B1 HfN (DFT-r2SCAN optimised crystal structure) was studied in HSE06 + Boltzmann transport with a constant relaxation time (remark: the same calculation in r2SCAN missed its lab check on Hall coefficients for a constant mean free path), where its ordinary weak-field Hall coefficient at 295 K (negative if electron-like) equals -1.23 ×10⁻¹⁰ m³/C.
Within HISS, a V_O–Cl complex near the a-Al2O3/bixbyite In2O3(001) interface (within non-crystalline Al2O3, 5.2 Å from interface no. 1) (remark: one site in one model; the defect moves or rebonds away from this site; not checked against measurements) is found to have a binding energy (positive if bound) relative to a free Cl atom (charge +1 before and after) of 3.47 eV and a binding energy (positive if bound) relative to a free Cl atom (Fermi level at the CBM of bixbyite In2O3) of 3.47 eV.
The etch step (*Ge)2GeBr2 + HBr(g) → (*Ge)GeBr3 + *GeH (HBr breaking the Ge-Ge back bond; once the site has reacted with 1 Br2) on Ge(100)-(2×1), with one Br on each dimer atom (1.28 nm² cell) was studied in HSE06-D3(BJ)//r²SCAN+rVV10 (remark: not checked against measurements; includes the strain of a crowded layer; one ligand starts as a bridge to another atom; other bonds change too), where its reaction energy (from the separated reactants to the product) equals 1.56 eV.
An In atom (bonded to 6 O; 2.56 Å from the defect) at interstitial H (charge -1; as a hydroxyl; nearest metals Zn at 2.2 Å, In at 2.6 Å, Ga at 2.6 Å, In at 2.7 Å and In at 2.8 Å) in InGaZnO4 (amorphous, quench rate = 3 K/ps) was studied in DFT (r2SCAN) (remark: not checked against measurements; a learned potential made the glass; metals trap two of the electrons, and in HSE06 such forms are almost never as stable as charge +1; includes a lasting rearrangement of the glass; without the cell's charged background, about 0.2 eV higher per unit of positive charge; with the core hole its sign may differ), where its initial-state In 1s binding-energy shift (relative to its element's mean in the defect-free film) equals -0.36 eV and its initial-state In 1s binding-energy shift (relative to the same atom without the defect) equals 0.03 eV.
V_Si in β-Si3N4 (charge -3, spin 1/2, about Cs symmetry, nucleus: N with 3 Si at 1.73 Å, 2.81 Å from the atom with the most spin) was studied in hybrid DFT (HSE06), where its isotropic ¹⁴N hyperfine coupling a equals 1.44 MHz, its axial ¹⁴N hyperfine coupling b (A∥ = a + 2b) equals 0.91 MHz, its quadrupole coupling eQVzz/h of ¹⁴N equals -2.57 MHz, its field-gradient asymmetry η equals 0.09, its net spin on the atom (in its Voronoi cell) equals 0.013 electrons and its net s spin on the atom (in its PAW sphere) equals 0.001 electrons.
Within ωB97M-V//ωB97X-D3(BJ), gas-phase ligand exchange between MoCl4 and SiH2I2 to form MoCl3I and SiH2ClI is found to have a Eckart tunneling factor at the highest transition state (100 °C) of 1, a Eckart tunneling factor at the highest transition state (200 °C) of 1, a Eckart tunneling factor at the highest transition state (300 °C) of 1 and a Eckart tunneling factor at the highest transition state (400 °C) of 1.
Within LC-ωPBE-D3(BJ)/SMD//B3LYP-D4, the aqueous cleavage of the In-N bond of InCl2(H2O)-NH2 (a cluster model of InN) by water (3 further explicit waters, in pure water, hydrolysis) (remark: this method missed its lab check; the change with temperature is unreliable; the metal has fewer neighbors than in many solids, so may react far more easily than its film; the metal may hold too few waters; ωB97M-V's barriers on metals are below measured ones) is found to have a log10 of the Eyring rate per bond in s⁻¹ (80 °C, in pure water) of 3.9 and a log10 of the Eyring rate per bond in s⁻¹ (160 °C, in pure water) of 4.0.
Within scalar-relativistic r²SCAN, an isolated pair of neutral Li and Cl atoms (lowest electronic state found, spin-unrestricted) is found to have an expectation value of S² (0.6 Å apart) of 0.00, an expectation value of S² (0.7 Å apart) of 0.00, an expectation value of S² (0.8 Å apart) of 0.00, an expectation value of S² (0.9 Å apart) of 0.00, an expectation value of S² (1 Å apart) of 0.00 and an expectation value of S² (1.1 Å apart) of 0.00.
Within HISS, H_i in wurtzite AlN (#186) (total magnetic moment 0 μB for q = +1 and 1 μB for q = 0, metastable configuration at q = +1) (remark: one charge is never the lowest (negative U); such values missed their lab check) is found to have a relaxation energy (charge +1, from the geometry of charge 0) of 4.04 eV.
An As atom (bonded to 3 Cl, and to Cu of the surface) of intact adsorbed AsCl3 on adsorbate-free Cu(111) (at a coverage of 1.14/nm²) was studied in r²SCAN ΔSCF on r²SCAN+rVV10 geometries (remark: not checked against measurements; at best metastable, as a reacted form is lower), where its core-level As 3d5/2 binding-energy shift (relative to As bonded to 3 Cl in gaseous AsCl3, after adding the adsorbate-free surface's work function) equals -3.49 eV, its initial-state part of the As 3d5/2 shift (relative to As bonded to 3 Cl in gaseous AsCl3, after adding the adsorbate-free surface's work function) equals 0.11 eV and its final-state (screening) part of the As 3d5/2 shift (relative to As bonded to 3 Cl in gaseous AsCl3, after adding the adsorbate-free surface's work function) equals -3.60 eV.
RhCl(PF3)(a) → RhCl(a) + PF3(a) on Rh(111) precovered with 2.0 × 10¹⁴ CN/cm² (cell cross-section 1.01 nm^2) was studied in rev-vdW-DF2 (remark: the barrier may be too high, as the path starts above the reactants' lowest state), where its Rh-P distance in the transition state (breaking bond) equals 3.22 Å, its magnitude of the transition state's imaginary frequency (rigid slab) equals 58 cm-1, its net Bader charge on the adsorbate in the transition state equals -0.15 e and its zero-point correction to the forward barrier equals -0.04 eV.
Within r²SCAN+rVV10 on rescaled rev-vdW-DF2 geometries, H ingress at the Si-terminated (111) face of CoSi2 (2.0 H/nm², most stable site at depth ≤ 2.58 Å → most stable site at 2.58–5.16 Å depth) (remark: not checked against measurements; the thin clean slab is slightly more stable with its upper planes slid) is found to have an overall barrier (without zero-point energy) of 0.30 eV.
W single atom + 2 V_S2 (adjacent columns) in free-standing 1H-MoS2 monolayer (at the lowest-energy site) was studied in r²SCAN+rVV10, where its distance from the sheet's mid-plane equals 0.05 Å, its Bader charge of W equals 0.75 e, its Hirshfeld moment of W equals 0.00 μB, its net spin moment equals 0 μB, its shortest W-S distance equals 2.36 Å and its shortest W-Mo distance equals 2.48 Å.
Within DFT (r2SCAN), slip by 1/6[11-2] on (111) in ZnSe (#216) (glide set, n = 2×10²⁰ cm⁻³) is found to have a slip vector length of 2.313 Å.
The reaction C4H12NOSi* + H2O → C4H13NOSi + OH* at a full inhibitor layer of bis(dimethylamino)dimethylsilane (bound by SiMe2(NMe2)2 + H* → SiC4H12N* + C2H7N; 1.4 per nm²) on Cu native-oxide surrogate, Cu2O(100) with 5.6 bridging OH per square nanometer (10 Pa gas pressure, 1.43 nm² cell) was studied in transition-state theory on optB88-vdW//r²SCAN+rVV10 (remark: r2SCAN+rVV10 missed its lab check on layers' densities and losses; the saddle may be that of another motion), where its log10 of the net rate per site in s⁻¹, ignoring competing reactions (150 °C) equals -9.0, its log10 of the net rate per site in s⁻¹, ignoring competing reactions (250 °C) equals -7.0, its log10 of the net rate per site in s⁻¹, ignoring competing reactions (350 °C) equals -5.5 and its log10 of the net rate per site in s⁻¹, ignoring competing reactions (450 °C) equals -4.5.
Within transition-state theory on rev-vdW-DF2//r²SCAN+rVV10, the ligand transfer F* + SiCl4 → Cl* + SiFCl3, which hands Cl to a top Al atom (originally bonded to 3 O and 3 F; already with 1 Cl in place of as many F) on fluorinated alpha-Al2O3(0001), 15.3 F/nm² (1.37 nm^2 surface supercell) (remark: r2SCAN+rVV10 missed its lab check on barriers; a higher saddle may lie on the way; a surface atom is also pulled from its site) is found to have a log10 of the rate of crossing the barrier in s⁻¹ (from the gas at 1 Torr, per free site, 150 °C) of -24.3, a log10 of the rate of crossing the barrier in s⁻¹ (from the gas at 1 Torr, per free site, 250 °C) of -19.2, a log10 of the rate of crossing the barrier in s⁻¹ (from the gas at 1 Torr, per free site, 350 °C) of -15.7, a log10 of the rate constant of crossing the barrier in s⁻¹ (from the adsorbed state, 150 °C) of -16.1, a log10 of the rate constant of crossing the barrier in s⁻¹ (from the adsorbed state, 250 °C) of -10.5 and a log10 of the rate constant of crossing the barrier in s⁻¹ (from the adsorbed state, 350 °C) of -6.7.
Ti(OMe)4 adsorbed on bare Si(100), with buckled dimers (p(2×2)) (adsorbed as the whole molecule, 0.85 per square nanometre) was studied in r²SCAN+rVV10, where its net Bader charge on the adsorbate equals -0.47 e and its vacuum level shift on adsorption equals -1.31 eV.
α-PbO2-type TiO2 with 2 Bi for Ti and 1 O vacancy in 16 formula units (lowest arrangement found, stress-free) was studied in HSE06 on r²SCAN+rVV10 geometries (remark: the same calculation in r2SCAN+rVV10 missed its lab check; the rutile cell can't hold a distortion that may lower it; the α-PbO2-type cell is partly reconstructed; these methods wrongly put other TiO2 phases below rutile; the α-PbO2-type cell's phonons weren't tested), where its energy relative to the rutile phase equals -67.7 meV per formula unit.
Within optB86b-vdW, an α-In2Se3 homobilayer in the AbBcA BaCcB configuration with both tetrahedrally coordinated sides at the outer surfaces (biaxial strain of +2%, stacking sequence read from the bottom up, capital letters denote anions) (remark: not checked against measurements; sensitive to the choice of valence shells) is found to have an interlayer spacing between the facing atomic planes of 2.876 Å.
Within DFT (r2SCAN), the intrinsic stacking fault on (111) in AlP (F-43m) is found to have an expansion normal to the fault of 0.019 Å and a step in an electron's potential energy across the fault (going towards the cation face) of 0.066 eV.
Within hybrid DFT (HSE06), Al substitutional at the Sn site of freestanding single-layer 1T-SnSe2 (remark: such sites, shapes and spins missed their lab check) is found to have a net spin moment (charge 0) of 1 μB, a net spin moment (charge -1) of 0.0 μB, a distance from the Al atom to its nearest neighbour, Se (charge -1) of 2.61 Å and a Bader charge of the Al atom (charge -1) of 2.21 e.
a 3-atom Ta nanocluster on a single-layer 1T-PtSe2 nanosheet (energetically lowest form found, including reactive binding to the surface) was studied in rev-vdW-DF2 (remark: the same calculation in r2SCAN+rVV10 missed its lab check; an atom lies within the surface; it reacts with the surface, and a lower structure may well be missing), where its binding energy per atom against isolated adatoms (positive if bound) equals 0.99 eV, its energy per atom relative to the bulk metal equals -0.18 eV and its binding energy per atom against free atoms (positive if bound) equals 8.44 eV.
Off-center F on Al's site in Al3Zr (I4/mmm) (the 4d Al site, D023 structure) was studied in r²SCAN + defect scattering theory (remark: not checked against measurements), where its residual resistivity in the dilute limit (averaged over directions) equals 44.5 μΩ cm per at.%, its residual resistivity in the dilute limit (along a) equals 32.4 μΩ cm per at.% and its residual resistivity in the dilute limit (along c) equals 68.8 μΩ cm per at.%.
Within PBE0-D4//rev-vdW-DF2, the sublimation Al3(OMe)3Cl6(s) → Al3(OMe)3Cl6(g) (molecular solid, P21/c, 4 f.u. per primitive cell) (remark: the same calculation in rev-vdW-DF2 missed its lab check on differences between like compounds) is found to have a static sublimation energy (no vibrations) of 117.3 kJ/mol, a sublimation enthalpy at 298 K of 111.5 kJ/mol and a D4 dispersion part of the static sublimation energy of 107.8 kJ/mol.
the gas-phase dissociation AlF3(C2H4)⁺ (in loosely held pieces) → AlF2(C2H4) + F⁺ was studied in ωB97M-V//ωB97X-D3(BJ) (remark: not checked against measurements), where its dissociation energy at 0 K equals 13.14 eV.
gaseous Ta(GeH3)Cl4⁻ (doublet, anion of: tetrachloro(germyl)tantalum) was studied in ωB97X-D3(BJ), where its largest Cl-Ta-Ge angle equals 111 degrees.
pseudomorphic Pd on Ag(100) (3 monolayers) was studied in r²SCAN+rVV10, where its work function equals 5.05 eV, its shortest distance from the first layer to substrate Ag equals 2.80 Å, its Bader charge per atom of the first layer equals -0.09 e, its magnitude of the top layer's Hirshfeld spin moment per atom equals 0.42 μB and its top layer's d-band centre relative to the Fermi level equals -1.71 eV.
one Ru atom on free-standing single-layer trigonal-prismatic (1H) MoS2 with one top-face S vacancy, at 4% biaxial tensile strain (as adsorbed, incident from above) was studied in r²SCAN+rVV10 (remark: this method missed its lab check), where its height above the sheet's mid-plane equals 1.77 Å.
Within DFT (r2SCAN), rock salt GaN with Zn on 4.17% of the cation sites and Hf on 4.17% of the cation sites (stress-free, one quasi-random Ga44Zn2Hf2N48 cell) (remark: not checked against measurements) is found to have a lattice constant a of 4.243 Å.
Within RPBE ΔSCF on r²SCAN+rVV10 geometries, a C atom (bonded to H, O and 2 C) of intact adsorbed iPrOH on bare C54-TiSi2(001) (coverage 0.64 per nm²) (remark: not checked against measurements; the thin slab distorts; the surface is metastable, as it has a lower form) is found to have a core-level C 1s binding-energy shift (relative to C bonded to H, O and 2 C in gaseous iPrOH, after adding the adsorbate-free surface's work function) of -1.05 eV.
the Σ3 [1-10] (77-8)/(-1-14) asymmetrical tilt grain boundary in bcc tungsten was studied in DFT (r2SCAN), where its shortest W-W distance equals 2.55 Å.
an isolated pair of neutral S and V atoms (lowest electronic state found, head-on collision, by centre-of-mass energy) was studied in scalar-relativistic MP2 (remark: not checked against measurements), where its distance of closest approach (at 1 eV) equals 1.552 Å, its distance of closest approach (at 3 eV) equals 1.495 Å, its distance of closest approach (at 10 eV) equals 1.361 Å, its distance of closest approach (at 100 eV) equals 0.912 Å, its distance of closest approach (at 300 eV) equals 0.696 Å and its distance of closest approach (at 1000 eV) equals 0.460 Å.